Calculated properties

- SiO2(101) (α-cristobalite, 4.9 single SiOH/nm²), reaction O-H* + MoO2Cl2 → O-MoO2Cl* + HCl at a full inhibitor layer of (dimethylamino)trimethylsilane (bound by SiMe3(NMe2) + H* → SiC3H9* + C2H7N; 2.5 per nm²), less one molecule per cell,, in-plane cell area 1.63 nm²: r2SCAN+rVV10 reacting H···Cl separation at the transition state 1.41 angstrom, reacting Mo···O separation at the transition state 1.98 angstrom, reacting O···H separation at the transition state 1.40 angstrom, reacting Mo···Cl separation at the transition state 2.75 angstrom